Computed values

According to r2SCAN+rVV10, Ca2Ga2Al2Se7S (space group Pm) has a CaGaAlS4–CaGaAlSe4 mixing energy (Cmcm endmembers as reference) of -0.376 meV/atom.